Simulation summary

Q: What does HSE06 give for ordered Sc0.25Ga0.25Al0.5N in P3m1, #156 (uniaxial strain ∥ [0001]: -1.5%)?
A: The calculated band gap is 4.20 eV.

Q: What does DD-r²SCANH+SOC give for Ti2ZrNi4Sb4 in I-42m (+1.5% shear strain between [100] and [001])?
A: The calculated band gap is 0.96 eV.

Task: estimate the HSE06 result for TaNi2Al in Immm, #71.
Answer: calculated band gap 0.00 eV
As measured, TaNi2Al (Heusler, Fm-3m) has a band gap of 0 eV (a metal, no gap).

Task: estimate the r²SCAN0 result for In3Al2AsSb4 in R3m.
Answer: calculated band gap 1.18 eV

Q: What does LDA give for PtAu in P4/nmm?
A: The calculated band gap is 0.00 eV.
Experimentally, Au0.5Pt0.5 (alloy) has a band gap of 0 eV (metallic, no gap).

Q: What does HSEsol give for Pb3GeS3Se in Pmmm, #47 (in the SnPb3S3Se lattice)?
A: The calculated band gap is 0.30 eV.

Q: What does r²SCANh give for ordered LiInS1.5Se0.5 in C2, #5?
A: The calculated band gap is 3.12 eV.

Task: estimate the r²SCAN-L result for NbNiRhAl3 in I4/mmm, #139.
Answer: calculated band gap 0.00 eV

Q: What does r²SCAN give for Cu2Al3 in I4/mmm, #139?
A: The calculated band gap is 0.00 eV.

Task: estimate the HSE06 result for Cu2TlBSe4 in I-4, #82.
Answer: calculated band gap 0.90 eV

Task: estimate the HISS result for SnS2 in Pnnm.
Answer: calculated band gap 0.57 eV
When SnS2 (hexagonal, P-3m1) is measured, the band gap is 2.3 eV.

Q: What does HSE06 give for SrAl2Te4 in I422, #97?
A: The calculated band gap is 2.21 eV.

Task: estimate the HSE06 result for CsKGeCl6 in F-43m.
Answer: calculated band gap 3.47 eV

Q: What does PBE0 give for RbYRuH6 in F-43m, #216 (in the KYRuH6 lattice)?
A: The calculated band gap is 4.28 eV.

Task: estimate the GW (G0W0@r²SCAN) result for SrBiS2Cl in C2/m.
Answer: calculated band gap 3.06 eV

Task: estimate the HSE06 result for NaScBi2O6 in R3, #146 (+3% biaxial (0001) strain at constant perpendicular cell length).
Answer: calculated band gap 1.51 eV